Calculated properties

N_Si associated with H near the interface between SiO2 and Si(001), model 2, 3.1 Å deep in Si, measured from interface 1 / DFT-HSE06 (remark: one site in one model; not checked against measurements) / energy released on binding a free H atom, with the defect in charge state 0 both before and after: 3.13 eV / E_bind (isolated H atom reference, EF = E_VBM(Si), > 0 if bound): 2.95 eV / H binding energy with respect to the isolated atom, Fermi energy at the centre of the Si band gap (positive if binding is favourable): 3.13 eV / BE relative to gas-phase atomic H (EC − EF = 0 in Si, positive = favorable binding): 2.90 eV
an O vacancy with added H near the interface of amorphous ZrO2 on amorphous Al2O3, 0.1 Å into the amorphous Al2O3 from interface 1 / HISS (remark: one site in one model; not checked against measurements) / energy released on binding a free H atom, with the defect in charge state -1 both before and after: 3.18 eV / Eb(H) at EF = EC of a-ZrO2 (vs. free H atom, Eb > 0 means bound): 3.15 eV